{"formula": "CrB-type VB", "sg": "Cmcm", "xc": "AM05", "remark": "without LO-TO splitting", "top optical phonon [cm⁻¹]": 813}